Calculated properties

rev-vdW-DF2 predicts that La4CuIn (P4/mmm) (remark: doubtful) has a density of states within about 0.2 eV of the Fermi level of 1.349 states/eV per atom.
mBJ predicts that KCuF2 (R-3m) has an electron effective mass of 1.66 electron masses.
r2SCAN predicts that CaAl2Te4 (#125) ((001) in-plane biaxial strain of +0.5%) (remark: without LO-TO splitting) has a highest zone-center phonon of 371 cm⁻¹.
PET-MAD-S 1.6 (machine-learned potential) predicts that Sc3Pt2 (#164) (remark: without LO-TO splitting) has a highest zone-center phonon of 244 cm⁻¹.
PET-MAD-S 1.6 (machine-learned potential) predicts that La2Rh (#166) (ε_biax = -2.4% in the (0001) plane, all other strains zero) (remark: without LO-TO splitting) has a highest zone-center phonon of 141 cm⁻¹.
AK13 gives Li2AlBSe4 (#82) an electron effective mass of 1.79 electron masses.
BEEF-vdW gives MgSiPBi (I212121) (remark: doubtful: the gap is so narrow that the bands may be inverted) a hole mass (harmonic mean over directions) of 0.121 m_e.
PET-OMat-S (machine-learned potential) gives Ni3WB4 (#8) a bulk modulus of 262 GPa.
optPBE-vdW predicts that Ti3AuAl2 (#123) has a formation energy of -0.4 eV per atom.
HSE06 gives ordered Ga2Te0.5S1.5Se (#8) a formation energy of -0.7 eV per atom.
PBEsol gives Ga4N2PAs (#156) a lowest optical phonon at the zone centre (negative if imaginary) of 51.31 cm⁻¹.
PBEsol gives ZrVSi (P4/nmm) a density of states within about 0.2 eV of the Fermi level of 0.488 states/eV per atom, a Drude plasma energy (mean over directions) of 3.638 eV, a Drude plasma energy (in the basal plane) of 3.984 eV, a Drude plasma energy (along c) of 2.819 eV, a resistivity times mean free path, ρλ (mean over directions) of 15.59 10⁻¹⁶ Ω m² and a resistivity times mean free path, ρλ (in the basal plane) of 13.15 10⁻¹⁶ Ω m².
HSE06+D3(BJ) predicts that AsSeCl (#11) has a theoretical smallest direct gap of 1.428 eV, a hole mass (harmonic mean over directions) of 1.052 m_e, a shear modulus (Hill average) of 12.18 GPa, a Young's modulus (Hill average) of 31.60 GPa and a Poisson's ratio (Hill average) of 0.297.
HSE06 predicts that SrCaRh2Zn (#44) has a density of states within about 0.2 eV of the Fermi level of 0.270 states/eV per atom.
r2SCAN predicts that SrCu3O4 (#65) (-1.5% strain along the [010] axis, no transverse cell relaxation) has a lowest optical phonon at the zone centre (negative if imaginary) of 119.6 cm⁻¹.
rVV10 predicts that Sc3BiSeTe5 (#8) ((100) in-plane biaxial strain of +2%) has a volume of 32 Å³ per atom.
HSE06 predicts that Li3VS2Se2 (Cmm2) (remark: doubtful: it includes the strain energy of another functional's geometry) has a formation energy of -1.2 eV per atom.
LDA gives Sn2PbC (#122) a volume of 23 Å³ per atom.
PET-OMat-S (machine-learned potential) predicts that NaTlInNbTe4 (#23) (remark: without LO-TO splitting) has a highest zone-center phonon of 255 cm⁻¹.
rMS-RPBEl gives YSc2In2N5 (#8) a hole mass (harmonic mean over directions) of 0.686 m_e.
HSE06+D3(BJ) gives 1T-vanadium(IV) selenide (strained +4.5% in shear between [1-100] and [11-20]) a theoretical band gap of 0.0 eV.
EAM (force field) gives Ta3WMo2 (P4/mmm) an elastic constant C44 of 105.2 GPa, a Poisson's ratio (Hill average) of 0.320, a longitudinal speed of sound in a polycrystal of 4.785 km/s, a transverse speed of sound in a polycrystal of 2.461 km/s and an elastic Debye temperature of 320.7 K.
PET-OMat-S (machine-learned potential) predicts that TiV2CN2 (#156) has a lowest optical phonon at the zone centre (negative if imaginary) of 189.2 cm⁻¹.
MACE-MPA-0 (machine-learned potential) predicts that ordered PbSnSeS0.5Te0.5 (#47) (remark: doubtful: the cell and its end members may not have kept one structure) has an energy of mixing from Pb2Sn2Se3Te and Pb2Sn2S3Te in the Pmmm structure of -5.133 meV/atom.
GW (G0W0@r²SCAN) gives Ag2CdGeTe2Se2 (C2) (+1.5% biaxial strain in the (100) plane, other dimensions held) a theoretical smallest direct gap of 0.502 eV.
PBEsol+D3(BJ) predicts that ordered MgS0.5Se0.25Te0.25 (#38) has a formation energy of -1.2 eV per atom.
PBEsol gives BaSr3SbBr5 (#44) a theoretical band gap of 1.3 eV.
LDA gives TiAuSi2 (P4/mmm) a volume of 14 Å³ per atom.
PET-OMat-S+D3(BJ) (machine-learned potential) predicts that La2SH4 (#166) has a shear modulus (Hill average) of 44.51 GPa, a Young's modulus (Hill average) of 111.5 GPa, an elastic constant C11 of 161.4 GPa, an elastic constant C12 of 51.58 GPa, an elastic constant C13 of 31.08 GPa and an elastic constant C33 of 131.5 GPa.
PBEsol+D3(BJ) gives Cd2OS (#156) a lowest optical phonon at the zone centre (negative if imaginary) of 32.02 cm⁻¹.
LDA gives Cs2SnCl3Br (#107) (remark: without LO-TO splitting) a highest zone-center phonon of 185 cm⁻¹.
PBEsol predicts that Pb4SbSe2Br (I4/mmm) has a volume of 30 Å³ per atom.